Calculated properties

We ran r2SCAN+D4 on monoclinic antimony selenoiodide (space group No. 12) and found that its magnetization M is 0.00 μB per atom.

When monoclinic palladium gold thallium antimonide (PdAu$_3$Tl$_2$Sb$_2$) (space group No. 6) is calculated with PBEsol, the magnetization M is 0.00 μB per atom.